PET-MAD-S 1.6+D3(BJ) (machine-learned potential) predicts that a Si dopant on an Al site (SiAl) in Al4Sb3As (P-43m) (1 in 16) has a substitution energy of 0.99 eV.

r²SCAN+D3(BJ) predicts that a Sn dopant on an In site (SnIn) (next to 1 In and 3 Se) in In2TeSe (P63mc) (1 in 16) has a substitution energy of 1.30 eV.

r2SCAN predicts that an Al dopant on a Sn site (AlSn) (site 2 of 2) in SnSi4 (Cm) (1 in 6) (remark: doubtful: it includes the strain energy of another functional's geometry) has a substitution energy of -0.05 eV.

PBE predicts that an In dopant on a Ti site (InTi) in cubic strontium titanium oxide (1 in 8) has a substitution energy of 7.16 eV.